Calculated properties

According to PBE, HfZrN2 (P4/mmm, #123) (on the lattice of HfTiN2) has an electronic density of states near the Fermi level (within about 0.2 eV) of 0.274 states/eV per atom and an average band velocity magnitude at E_F of 11.02 10⁵ m/s.